Simulation summary

Task: estimate the ωB97X-D3(BJ) result for gaseous PbF3 (name: lead trifluoride).
Answer: Pb-F distance (center to ligand) 2.023 Å, smallest F-Pb-F angle 107 degrees and largest F-Pb-F angle 108 degrees